First-principles data

hydroxylated α-Al2O3(0001), with 15.3 bridging OH per nm², Ta atom (in C12H29N3Ta; bonded to 3 N, and to 3 O of the surface) of the adsorbed product of the step O-H* + Ta(NtBu)(NEt2)3 → O-Ta(NtBu)(NEt2)2* + HNEt2, coverage 0.73 per nm² / r²SCAN+rVV10 (remark: the product may have lower forms) / shortest bond length Ta-N 1.80 Å / longest bond length Ta-N 2.07 Å / shortest bond length Ta-O (to the surface) 2.02 Å / longest bond length Ta-O (to the surface) 2.42 Å / height above the adsorbate-free surface's top heavy atom 1.7 Å